Relaxed structures from a DFT study of the etch step Cl2(g) → Cl (on 1 In and 1 O) + Cl (on 2 In), with the surface's In-O parted (Cl2 breaking its Cl-Cl bond) on bare bixbyite In2O3(111)

They can include metastable forms, forms that only their symmetry keeps from distorting, and reference structures, such as a clean host or a free molecule. Many lattices were held, and may come from another functional. Learned potentials proposed many of the starting structures, and made any amorphous part.

A slab (2 Cl, 48 In and 72 O atoms), relaxed in r2SCAN+rVV10 with the first 40 atoms held:
122
Lattice="14.3236 0 0 -7.1618 12.4046 0 0 0 25" pbc="T T F"
O -0.072 6.263 6
O 1.769 9.211 6
O -1.705 9.331 6
O 3.417 6.011 6.369
O -3.668 6.436 6.37
O 0.243 12.359 6.369
O 10.505 0.03 6.508
O 8.788 2.981 6.468
O 1.933 3.287 6.508
O 5.347 3.3 6.468
O 7.343 6.12 6.468
O 9.039 9.083 6.508
In -0.003 8.268 6.784
In 6.966 1.944 6.857
In 9.152 5.06 6.857
In 5.36 5.396 6.857
In -1.804 5.543 6.966
In 3.259 8.071 6.965
In -1.463 11.191 6.966
In 10.611 2.016 7.104
In 3.6 2.203 7.105
In 1.517 5.307 7.093
In 7.267 8.181 7.105
In -3.327 8.433 7.094
In 1.802 11.065 7.093
In 0.326 2.225 7.333
In -5.4 11.005 7.333
In 5.066 11.575 7.333
O 1.904 0.682 7.372
O 12.775 1.308 7.37
O 6.798 10.41 7.373
O 5.116 0.781 7.595
O 11.085 4.04 7.595
O 5.277 7.579 7.595
O -0.346 4.232 7.854
O 3.665 9.989 7.854
O -3.326 10.585 7.854
O 1.596 7.308 8.069
O -1.633 7.364 8.07
O 0.03 10.133 8.069
O 7.22 2.196 8.967
O 5.454 5.051 8.964
O 8.806 5.16 8.964
O 10.519 1.817 9.24
O 3.469 2.381 9.243
O 7.489 8.204 9.242
O 1.928 4.862 9.377
O -3.917 8.298 9.375
O 1.979 11.641 9.369
O 0.302 1.984 9.481
O -5.598 11.142 9.477
O 5.281 11.681 9.483
In 5.354 1.282 9.776
In 10.53 3.995 9.76
In 5.602 7.122 9.764
In 2.043 0.827 9.854
In 12.574 1.359 9.856
In 6.854 10.218 9.85
In -0.005 4.132 9.986
In 7.16 4.136 9.987
In -3.582 10.337 9.985
In 3.575 10.329 9.982
In 1.739 6.908 10.124
In -2.048 7.443 10.123
In 0.304 10.46 10.129
In 8.716 1.142 10.2
In 3.79 4.276 10.207
In 8.97 6.982 10.21
O -0.312 6.28 10.5
O 1.871 8.989 10.499
O -1.568 9.528 10.499
O -1.94 3.407 10.607
O 5.18 9.025 10.596
O -3.252 12.375 10.601
O 10.852 5.887 10.732
O 3.8 6.451 10.733
O 6.832 0.061 10.758
O 5.51 3.117 11.002
O 8.874 3.236 11.004
O 7.099 6.071 11.01
O 1.621 0.897 11.91
O 12.697 0.982 11.925
O 7.128 10.541 11.906
O 0.345 4.029 12.118
O -3.844 10.084 12.112
O 3.492 10.667 12.11
O 9.076 0.717 12.322
O 3.235 4.219 12.376
O 9.202 7.485 12.378
In -0.328 6.043 12.641
O 1.547 6.952 12.612
O -1.908 7.581 12.615
In 2.09 9.088 12.646
In -1.765 9.665 12.642
O 0.365 10.258 12.602
In 7.093 0.061 12.921
In -1.499 2.964 12.898
In 10.722 6.066 12.868
In 3.711 6.244 12.871
In 5.358 9.597 12.88
In -3.832 12.232 12.888
In 11.046 0.166 13.011
In 1.805 2.72 13.021
In 8.623 9.479 13.018
In 8.938 2.877 13.103
In 5.166 3.196 13.111
In 7.353 6.32 13.119
In 7.161 12.398 13.211
O 6.972 2.144 13.483
O -1.936 4.974 13.477
O 8.977 4.964 13.517
O 5.534 5.278 13.512
O 3.818 8.23 13.477
O -1.88 11.58 13.479
O 3.663 1.825 13.625
O 6.918 8.309 13.623
O 10.909 2.271 13.704
O 0.074 2.002 14.002
O -5.455 11.336 13.994
O 5.39 11.453 13.982
Cl 9.615 1.024 15.339
Cl 0.89 12.131 15.883

A slab (2 Cl, 48 In and 72 O atoms), relaxed in r2SCAN+rVV10 with the first 40 atoms held:
122
Lattice="14.3236 0 0 -7.1618 12.4046 0 0 0 25" pbc="T T F"
O -0.072 6.263 6
O 1.769 9.211 6
O -1.705 9.331 6
O 3.417 6.011 6.369
O -3.668 6.436 6.37
O 0.243 12.359 6.369
O 10.505 0.03 6.508
O 8.788 2.981 6.468
O 1.933 3.287 6.508
O 5.347 3.3 6.468
O 7.343 6.12 6.468
O 9.039 9.083 6.508
In -0.003 8.268 6.784
In 6.966 1.944 6.857
In 9.152 5.06 6.857
In 5.36 5.396 6.857
In -1.804 5.543 6.966
In 3.259 8.071 6.965
In -1.463 11.191 6.966
In 10.611 2.016 7.104
In 3.6 2.203 7.105
In 1.517 5.307 7.093
In 7.267 8.181 7.105
In -3.327 8.433 7.094
In 1.802 11.065 7.093
In 0.326 2.225 7.333
In -5.4 11.005 7.333
In 5.066 11.575 7.333
O 1.904 0.682 7.372
O 12.775 1.308 7.37
O 6.798 10.41 7.373
O 5.116 0.781 7.595
O 11.085 4.04 7.595
O 5.277 7.579 7.595
O -0.346 4.232 7.854
O 3.665 9.989 7.854
O -3.326 10.585 7.854
O 1.596 7.308 8.069
O -1.633 7.364 8.07
O 0.03 10.133 8.069
O 7.228 2.186 8.97
O 5.448 5.043 8.958
O 8.805 5.16 8.957
O 3.477 2.374 9.249
O 7.491 8.2 9.235
O 10.521 1.832 9.251
O 1.935 4.861 9.372
O -3.927 8.291 9.362
O 1.985 11.647 9.384
O 0.27 1.967 9.502
O -5.599 11.147 9.474
O 5.283 11.684 9.498
In 5.382 1.266 9.803
In 10.532 4 9.752
In 5.601 7.112 9.756
In 6.858 10.213 9.839
In 2.043 0.831 9.855
In 12.541 1.335 9.939
In 0.004 4.134 9.972
In 7.152 4.136 9.96
In -3.595 10.338 9.975
In 3.571 10.3 9.968
In 1.75 6.913 10.124
In -2.05 7.45 10.117
In 0.306 10.453 10.142
In 8.738 1.147 10.235
In 3.792 4.266 10.21
In 8.968 6.981 10.202
O -0.308 6.282 10.489
O 1.898 8.97 10.499
O -1.606 9.539 10.451
O -1.932 3.405 10.624
O 5.197 9.01 10.583
O -3.247 12.379 10.608
O 10.853 5.881 10.725
O 3.807 6.431 10.735
O 6.896 0.102 10.836
O 5.522 3.115 11.013
O 8.859 3.265 10.999
O 7.097 6.069 11
O 1.591 0.886 11.909
O 7.12 10.55 11.895
O 12.471 1.021 12.07
O 0.372 4.046 12.102
O -3.859 10.102 12.105
O 3.503 10.607 12.065
O 9.19 0.878 12.412
O 3.234 4.204 12.378
O 9.201 7.502 12.358
O 0.317 10.203 12.406
In -0.318 6.078 12.628
O 1.55 6.962 12.631
O -1.922 7.593 12.585
In -1.784 9.679 12.605
In 2.074 9.11 12.7
In -1.453 3.013 12.835
In 10.722 6.089 12.857
In 3.702 6.232 12.872
In 5.368 9.54 12.852
In -3.821 12.228 12.899
In 1.802 2.708 13.01
In 8.621 9.493 13.015
In 0.051 12.381 13.03
In 8.781 2.959 13.083
In 5.15 3.174 13.117
In 7.33 6.338 13.104
In 3.773 12.342 13.182
In 7.126 12.388 13.22
O -1.916 5.002 13.443
O 6.937 2.097 13.549
O 8.95 5.011 13.512
O 5.534 5.259 13.506
O 3.825 8.207 13.471
O -1.854 11.576 13.474
O 3.641 1.816 13.636
O 6.933 8.311 13.632
O 10.832 2.833 13.915
O 0.045 2.007 13.977
O -5.467 11.348 13.994
O 5.423 11.356 14.005
Cl 1.786 11.305 14.796
Cl 10.959 1.759 15.214

A slab (2 Cl, 48 In and 72 O atoms), relaxed in r2SCAN+rVV10 with the first 40 atoms held:
122
Lattice="14.3236 0 0 -7.1618 12.4046 0 0 0 25" pbc="T T F"
O -0.072 6.263 6
O 1.769 9.211 6
O -1.705 9.331 6
O 3.417 6.011 6.369
O -3.668 6.436 6.37
O 0.243 12.359 6.369
O 10.505 0.03 6.508
O 8.788 2.981 6.468
O 1.933 3.287 6.508
O 5.347 3.3 6.468
O 7.343 6.12 6.468
O 9.039 9.083 6.508
In -0.003 8.268 6.784
In 6.966 1.944 6.857
In 9.152 5.06 6.857
In 5.36 5.396 6.857
In -1.804 5.543 6.966
In 3.259 8.071 6.965
In -1.463 11.191 6.966
In 10.611 2.016 7.104
In 3.6 2.203 7.105
In 1.517 5.307 7.093
In 7.267 8.181 7.105
In -3.327 8.433 7.094
In 1.802 11.065 7.093
In 0.326 2.225 7.333
In -5.4 11.005 7.333
In 5.066 11.575 7.333
O 1.904 0.682 7.372
O 12.775 1.308 7.37
O 6.798 10.41 7.373
O 5.116 0.781 7.595
O 11.085 4.04 7.595
O 5.277 7.579 7.595
O -0.346 4.232 7.854
O 3.665 9.989 7.854
O -3.326 10.585 7.854
O 1.596 7.308 8.069
O -1.633 7.364 8.07
O 0.03 10.133 8.069
O 7.218 2.203 8.965
O 5.449 5.053 8.97
O 8.806 5.154 8.967
O 10.519 1.814 9.243
O 3.473 2.386 9.245
O 7.488 8.202 9.243
O 1.935 4.865 9.382
O -3.922 8.293 9.373
O 1.975 11.645 9.375
O 0.307 1.987 9.479
O -5.599 11.144 9.476
O 5.286 11.678 9.477
In 5.352 1.289 9.769
In 10.527 3.987 9.766
In 5.603 7.122 9.767
In 6.855 10.217 9.849
In 2.045 0.829 9.854
In 12.579 1.356 9.858
In -0.003 4.133 9.987
In 7.161 4.134 9.99
In -3.588 10.337 9.981
In 3.579 10.337 9.979
In 1.742 6.907 10.122
In -2.052 7.439 10.124
In 0.296 10.46 10.129
In 8.717 1.143 10.213
In 3.792 4.277 10.219
In 8.97 6.979 10.213
O -0.309 6.284 10.5
O 1.881 8.987 10.481
O -1.583 9.528 10.481
O -1.936 3.404 10.602
O 5.181 9.022 10.604
O -3.25 12.376 10.599
O 6.829 0.078 10.743
O 10.848 5.882 10.736
O 3.804 6.458 10.754
O 5.515 3.117 11.017
O 8.867 3.219 11.014
O 7.101 6.069 11.013
O 1.63 0.904 11.911
O 12.719 0.957 11.913
O 7.133 10.545 11.903
O 0.344 4.035 12.117
O -3.848 10.092 12.111
O 3.507 10.673 12.1
O 9.055 0.685 12.369
O 3.235 4.222 12.386
O 9.203 7.488 12.383
O 0.338 10.267 12.52
In -0.326 6.045 12.642
O 1.555 6.967 12.619
O -1.907 7.584 12.607
In 2.077 9.107 12.618
In -1.775 9.668 12.626
In 7.073 0.064 12.892
In -1.524 2.96 12.889
In 10.722 6.063 12.873
In 3.705 6.244 12.886
In 5.362 9.615 12.87
In -3.833 12.239 12.888
In 11.053 0.187 13.031
In 1.8 2.726 13.023
In 8.622 9.482 13.02
In 8.964 2.866 13.123
In 5.176 3.197 13.125
In 7.355 6.322 13.12
In 0 0.002 13.204
O 6.985 2.136 13.53
O -1.933 4.981 13.482
O 8.973 4.966 13.517
O 5.531 5.284 13.524
O 3.817 8.239 13.531
O -1.88 11.582 13.485
O 3.666 1.83 13.63
O 10.903 2.254 13.634
O 6.909 8.314 13.617
O 0.067 2.01 13.995
O -5.458 11.341 13.994
O 5.392 11.457 13.992
Cl 2.606 9.852 15.202
Cl 1.476 11.477 15.755

A slab (2 Cl, 48 In and 72 O atoms), relaxed in r2SCAN+rVV10 with the first 40 atoms held:
122
Lattice="14.3236 0 0 -7.1618 12.4046 0 0 0 25" pbc="T T F"
O -0.072 6.263 6
O 1.769 9.211 6
O -1.705 9.331 6
O 3.417 6.011 6.369
O -3.668 6.436 6.37
O 0.243 12.359 6.369
O 10.505 0.03 6.508
O 8.788 2.981 6.468
O 1.933 3.287 6.508
O 5.347 3.3 6.468
O 7.343 6.12 6.468
O 9.039 9.083 6.508
In -0.003 8.268 6.784
In 6.966 1.944 6.857
In 9.152 5.06 6.857
In 5.36 5.396 6.857
In -1.804 5.543 6.966
In 3.259 8.071 6.965
In -1.463 11.191 6.966
In 10.611 2.016 7.104
In 3.6 2.203 7.105
In 1.517 5.307 7.093
In 7.267 8.181 7.105
In -3.327 8.433 7.094
In 1.802 11.065 7.093
In 0.326 2.225 7.333
In -5.4 11.005 7.333
In 5.066 11.575 7.333
O 1.904 0.682 7.372
O 12.775 1.308 7.37
O 6.798 10.41 7.373
O 5.116 0.781 7.595
O 11.085 4.04 7.595
O 5.277 7.579 7.595
O -0.346 4.232 7.854
O 3.665 9.989 7.854
O -3.326 10.585 7.854
O 1.596 7.308 8.069
O -1.633 7.364 8.07
O 0.03 10.133 8.069
O 7.199 2.221 8.95
O 5.441 5.052 8.958
O 8.804 5.177 8.951
O 10.526 1.814 9.243
O 3.468 2.385 9.235
O 7.481 8.206 9.242
O 1.921 4.866 9.385
O -3.925 8.285 9.354
O 1.988 11.641 9.372
O 0.271 1.962 9.493
O -5.602 11.14 9.476
O 5.286 11.677 9.491
In 5.595 7.113 9.749
In 2.049 0.83 9.809
In 5.352 1.278 9.783
In 10.531 3.986 9.765
In 6.86 10.213 9.82
In 12.555 1.322 9.945
In -0.01 4.119 9.996
In 7.149 4.155 9.975
In -3.578 10.325 9.971
In 3.58 10.364 10.006
In 8.675 1.167 10.135
In 1.743 6.928 10.132
In -2.047 7.432 10.119
In 0.303 10.459 10.141
In 3.782 4.278 10.206
In 8.975 6.976 10.201
O -0.305 6.271 10.499
O 1.949 9.011 10.528
O -1.583 9.511 10.459
O 5.175 9.025 10.579
O -3.266 12.37 10.583
O 6.812 0.06 10.744
O 12.38 3.347 10.663
O 10.87 5.869 10.726
O 3.803 6.454 10.734
O 5.499 3.127 10.995
O 8.854 3.295 10.975
O 7.09 6.086 11
O 1.653 0.943 11.863
O 7.11 10.536 11.899
O 12.626 0.825 12.061
O 0.328 4.021 12.129
O -3.835 10.074 12.083
O 9.011 0.803 12.175
O 3.634 10.714 12.237
O 9.219 7.488 12.348
O 3.223 4.224 12.371
O 0.348 10.217 12.446
In -0.324 6.041 12.646
O 1.544 6.974 12.618
O -1.906 7.576 12.601
In -1.761 9.659 12.608
In 2.098 9.141 12.698
In 5.391 9.453 12.774
In -3.777 12.248 12.848
In -1.555 2.945 12.931
In 10.734 6.069 12.866
In 3.683 6.238 12.869
In 7.147 0.047 12.977
In 1.804 2.74 13.02
In 8.65 9.477 13.004
In 0.102 0.024 13.081
In 10.788 0.257 13.095
In 8.904 2.922 13.077
In 5.17 3.202 13.109
In 7.359 6.297 13.107
O -1.858 11.569 13.447
O 6.967 2.172 13.488
O -1.93 4.979 13.492
O 8.981 4.996 13.528
O 5.52 5.29 13.501
O 3.817 8.223 13.48
O 3.658 1.836 13.616
O 10.838 2.317 13.63
O 6.952 8.282 13.599
O -5.405 11.356 13.928
O 0.063 1.975 13.974
O 5.975 11.04 14.27
Cl 1.613 11.827 14.871
Cl 4.843 11.751 15.276

A slab (2 Cl, 48 In and 72 O atoms), relaxed in r2SCAN+rVV10 with the first 40 atoms held:
122
Lattice="14.3236 0 0 -7.1618 12.4046 0 0 0 25" pbc="T T F"
O -0.072 6.263 6
O 1.769 9.211 6
O -1.705 9.331 6
O 3.417 6.011 6.369
O -3.668 6.436 6.37
O 0.243 12.359 6.369
O 10.505 0.03 6.508
O 8.788 2.981 6.468
O 1.933 3.287 6.508
O 5.347 3.3 6.468
O 7.343 6.12 6.468
O 9.039 9.083 6.508
In -0.003 8.268 6.784
In 6.966 1.944 6.857
In 9.152 5.06 6.857
In 5.36 5.396 6.857
In -1.804 5.543 6.966
In 3.259 8.071 6.965
In -1.463 11.191 6.966
In 10.611 2.016 7.104
In 3.6 2.203 7.105
In 1.517 5.307 7.093
In 7.267 8.181 7.105
In -3.327 8.433 7.094
In 1.802 11.065 7.093
In 0.326 2.225 7.333
In -5.4 11.005 7.333
In 5.066 11.575 7.333
O 1.904 0.682 7.372
O 12.775 1.308 7.37
O 6.798 10.41 7.373
O 5.116 0.781 7.595
O 11.085 4.04 7.595
O 5.277 7.579 7.595
O -0.346 4.232 7.854
O 3.665 9.989 7.854
O -3.326 10.585 7.854
O 1.596 7.308 8.069
O -1.633 7.364 8.07
O 0.03 10.133 8.069
O 7.225 2.195 8.964
O 5.452 5.05 8.967
O 8.808 5.153 8.965
O 10.52 1.813 9.242
O 3.475 2.382 9.241
O 7.487 8.205 9.244
O 1.928 4.866 9.369
O -3.917 8.299 9.378
O 1.979 11.644 9.375
O 0.311 1.986 9.483
O -5.596 11.147 9.481
O 5.284 11.679 9.477
In 5.354 1.285 9.761
In 10.527 3.989 9.765
In 5.593 7.123 9.775
In 2.049 0.831 9.856
In 12.581 1.357 9.851
In 6.854 10.219 9.854
In -0.006 4.14 9.982
In 7.162 4.133 9.987
In -3.582 10.338 9.986
In 3.58 10.336 9.985
In 1.744 6.908 10.129
In -2.051 7.44 10.125
In 0.305 10.452 10.123
In 8.721 1.142 10.21
In 3.792 4.282 10.201
In 8.968 6.981 10.209
O -0.314 6.286 10.499
O 1.871 8.995 10.498
O -1.569 9.53 10.5
O -1.938 3.403 10.597
O 5.179 9.03 10.6
O -3.244 12.377 10.608
O 6.831 0.059 10.733
O 10.846 5.884 10.735
O 3.797 6.453 10.757
O 5.525 3.099 11.004
O 8.868 3.217 11.01
O 7.104 6.07 11.003
O 1.662 0.913 11.924
O 12.725 0.958 11.906
O 7.127 10.547 11.91
O 0.33 4.043 12.111
O -3.846 10.086 12.118
O 3.491 10.688 12.111
O 3.244 4.184 12.323
O 9.042 0.689 12.378
O 9.197 7.489 12.377
In -0.337 6.047 12.647
O 1.538 6.955 12.602
O -1.916 7.584 12.615
In 2.09 9.097 12.641
In -1.766 9.663 12.643
O 0.356 10.262 12.617
In 7.052 0.082 12.869
In -1.531 2.962 12.883
In 10.713 6.064 12.873
In 3.668 6.227 12.919
In 5.347 9.603 12.887
In -3.846 12.216 12.895
In 11.058 0.193 13.018
In 1.781 2.752 13.01
In 8.614 9.477 13.021
In 8.958 2.873 13.119
In 5.183 3.221 13.103
In 7.345 6.328 13.112
In 14.317 0 13.209
O 6.972 2.144 13.517
O -1.944 4.98 13.478
O 8.964 4.969 13.513
O 5.531 5.291 13.486
O 3.806 8.238 13.477
O -1.888 11.591 13.477
O 10.898 2.255 13.623
O 6.91 8.315 13.625
O 3.674 1.818 13.699
O 0.062 2.007 13.982
O -5.466 11.336 14.001
O 5.382 11.457 13.993
Cl 3.229 3.549 15.34
Cl 2.867 5.538 15.913

A slab (2 Cl, 48 In and 72 O atoms), relaxed in r2SCAN+rVV10 with the first 40 atoms held:
122
Lattice="14.3236 0 0 -7.1618 12.4046 0 0 0 25" pbc="T T F"
O -0.072 6.263 6
O 1.769 9.211 6
O -1.705 9.331 6
O 3.417 6.011 6.369
O -3.668 6.436 6.37
O 0.243 12.359 6.369
O 10.505 0.03 6.508
O 8.788 2.981 6.468
O 1.933 3.287 6.508
O 5.347 3.3 6.468
O 7.343 6.12 6.468
O 9.039 9.083 6.508
In -0.003 8.268 6.784
In 6.966 1.944 6.857
In 9.152 5.06 6.857
In 5.36 5.396 6.857
In -1.804 5.543 6.966
In 3.259 8.071 6.965
In -1.463 11.191 6.966
In 10.611 2.016 7.104
In 3.6 2.203 7.105
In 1.517 5.307 7.093
In 7.267 8.181 7.105
In -3.327 8.433 7.094
In 1.802 11.065 7.093
In 0.326 2.225 7.333
In -5.4 11.005 7.333
In 5.066 11.575 7.333
O 1.904 0.682 7.372
O 12.775 1.308 7.37
O 6.798 10.41 7.373
O 5.116 0.781 7.595
O 11.085 4.04 7.595
O 5.277 7.579 7.595
O -0.346 4.232 7.854
O 3.665 9.989 7.854
O -3.326 10.585 7.854
O 1.596 7.308 8.069
O -1.633 7.364 8.07
O 0.03 10.133 8.069
O 7.223 2.195 8.961
O 5.434 5.038 8.955
O 8.795 5.134 8.956
O 10.514 1.817 9.238
O 3.466 2.381 9.24
O 7.482 8.207 9.24
O 1.937 4.859 9.366
O -3.916 8.298 9.354
O 1.979 11.638 9.388
O 0.309 1.98 9.483
O -5.599 11.145 9.481
O 5.311 11.664 9.49
In 5.364 1.297 9.748
In 2.043 0.827 9.821
In 12.568 1.36 9.817
In 10.532 4.003 9.785
In 5.597 7.126 9.765
In 6.887 10.211 9.916
In -0.002 4.138 9.976
In 7.147 4.125 9.984
In -3.595 10.322 9.984
In 3.588 10.335 9.996
In 1.739 6.912 10.12
In -2.052 7.436 10.137
In 0.286 10.449 10.134
In 8.721 1.14 10.212
In 3.788 4.282 10.203
In 8.968 6.948 10.153
O -0.293 6.267 10.469
O 1.875 8.998 10.502
O -1.605 9.569 10.524
O -1.929 3.394 10.587
O 5.214 9.042 10.647
O -3.242 12.386 10.562
O 6.829 0.069 10.738
O 3.795 6.466 10.731
O 10.854 5.879 10.751
O 5.501 3.102 11.006
O 8.86 3.208 11.005
O 7.042 6.035 10.986
O 1.637 0.842 11.915
O 12.671 0.966 11.874
O 7.254 10.522 12.01
O 0.334 4.02 12.106
O -3.91 10.189 12.14
O 3.501 10.678 12.127
O 9.116 7.452 12.199
O 9.043 0.69 12.38
O 3.222 4.216 12.365
O -1.871 7.586 12.457
In -0.333 6.039 12.617
O 1.545 6.953 12.607
In 2.082 9.099 12.649
O 0.34 10.25 12.626
In -1.821 9.644 12.701
In -3.729 12.308 12.753
In 7.07 0.072 12.873
In -1.563 2.998 12.868
In 3.691 6.251 12.869
In 5.379 9.584 12.918
In 11.033 0.191 13.025
In 1.784 2.723 13.004
In 10.703 6.21 12.966
In 14.24 0.037 13.079
In 8.959 2.903 13.118
In 5.173 3.214 13.114
In 7.338 6.298 13.087
In 8.714 9.313 13.123
O 6.975 2.145 13.505
O -1.952 5.015 13.458
O 8.966 4.988 13.504
O 5.507 5.283 13.517
O 3.809 8.237 13.484
O -1.877 11.596 13.479
O 3.655 1.835 13.604
O 10.894 2.255 13.626
O 6.914 8.281 13.657
O 0.044 1.987 13.946
O 5.4 11.464 13.974
O -5.445 11.41 14.108
Cl -3.885 8.259 14.809
Cl -5.278 11.606 15.787
